DFT results

Crystal  Symmetry  System  Theory  Voronoi atomic spin population ρ [electrons]
α-quartz SiO2  P3221  C on Si's site next to Sn on Si's site, charge +1, spin 1/2, about C1 symmetry, nucleus: Si with 4 O at 1.61 to 1.62 Å, 4.16 Å from the atom with the most spin  HSE06  0.001